DFT results

DFT-HSE06 predicts that TiTa2O7 (space group P-1) has a formation energy from the elements of -3.02 eV per atom. DFT-r2SCAN predicts that Y5Pd2Au (space group I4/mcm) has a computed electronic band gap of 0.00 eV. r2SCAN+rVV10 gives SrCsSb (space group P4/nmm, #129) a formation energy from the elements of -1.00 eV per atom. DFT-r2SCAN predicts that the (01-18) surface of Sc2HfTaOs4 (space group R-3m) has a WF of 4.44 eV. DFT-r2SCAN predicts that the (0001) surface plane of IrOs3Y2 (space group R-3m, #166) has a WF of 2.69 eV. DFT-r2SCAN gives Sr5Ge2Po2 (space group Cmce) a volumetric mass density of 5.37 g/cm3, a signed distance to the hull of all other phases (positive above) of -18 meV/atom and a cohesive energy per atom of 3.52 eV per atom. DFT-r2SCAN gives Bi2Ca7S10 (space group P1, #1) a shear modulus of 34 GPa and a Young's modulus of elasticity of 83 GPa. DFT-r2SCAN gives ZrNi2Sb (space group Pmma, #51) a formation energy from the elements of -0.41 eV per atom.